DFT results

## Ag2Cu8TaY [R3m, rhombohedral], -1% equibiaxial strain in (0001)
DFT (r2SCAN) results
mean atomic volume: 13.9 Å³/atom

## t-tellurium
PBE+D3(BJ) results
calculated density: 6.601 g/cm^3
average distance from each atom to its closest neighbor: 2.914 angstrom
a-axis length: 4.315 angstrom
unit-cell edge length c: 5.973 angstrom
shortest Te–X distance (X any atom): 2.914 angstrom
expt.: density = 6.24 g/cm³ (hexagonal-rhombohedral, 293 K), a = 4.45, c = 5.88 Å (A8)

## S2Sb2SnTe2 [R3m, rhombohedral], +2.4% biaxial strain in (0001), no Poisson relaxation
rev-vdW-DF2 results
average distance from each atom to its closest neighbor: 2.899 angstrom
shortest center-to-vertex distance in the S coordination polyhedron: 2.769 angstrom
maximum first-shell bond length around sulfur: 3.243 angstrom

## digallium tetrachloride [Pnna, orthorhombic], -1.5% equibiaxial strain in (001)
DFT (PBE) results
electron effective mass m*: 0.93 m₀

## Hf2S6Ti [C2/m, monoclinic], +2% equibiaxial strain in (001)
LAK results
remark: doubtful
electron effective mass m*: 1.03 m₀

## Al2LaS6Y [R32, rhombohedral], +2.4% equibiaxial strain in (0001)
HSE06@PBE results
computed smallest direct gap: 2.404 eV

## Ag3W [I4/mmm, tetragonal]
SevenNet-l3i5 (machine-learned potential) results
remark: without LO-TO splitting
highest phonon wavenumber at q = 0 (without LO–TO splitting): 175 1/cm

## wurtzite zinc(II) sulfide, -0.5% equibiaxial strain in (0001)
DFT (PBE) results
static relative permittivity: 9.1
expt.: unstrained ZnS (phase not stated): static permittivity = 8.3 (300 K)

## Mo3ReS8 [P-6m2]
PBE+D3(BJ) results
a-axis length: 3.147 angstrom
unit-cell edge length c: 24.02 angstrom
calculated density: 5.888 g/cm^3
average distance from each atom to its closest neighbor: 2.398 angstrom
shortest center-to-vertex distance in the S coordination polyhedron: 2.395 angstrom
maximum first-shell bond length around sulfur: 2.401 angstrom

## CsRbMnH6 [F-43m], on the lattice of CsKMnH6
PET-OMat-S+D3(BJ) (machine-learned potential) results
B0: 17 GPa

## ordered Ge0.25Si0.75O2 [R3m, rhombohedral]
vdW-DF-C09 results
computed smallest direct gap: 4.564 eV

## ordered Sb2S1.5Se1.5 [P2/m, monoclinic]
r²SCAN+rVV10 results
heat of formation: -0.28 eV per atom

## CuPb3Se2Te2 [Pm, monoclinic]
SevenNet-0 (machine-learned potential) results
lowest ω_opt(Γ) (< 0 if imaginary): 23.11 1/cm

## ordered BaZr0.5Ti0.5O3 [Fm-3m, cubic]
hybrid DFT (HSE06) results
computed smallest direct gap: 3.762 eV

## ordered Ba0.75Sr0.25O [Pm-3m, cubic]
DFT (PBE) results
νH: 0.273
longitudinal sound speed in the polycrystalline material: 4.677 km/s
polycrystalline transverse sound velocity: 2.615 km/s
θD from elastic constants: 315.5 K

## AuGeMnNi [F-43m, cubic]
DFT (r2SCAN) results
magnetic moment: 1.08 μB/atom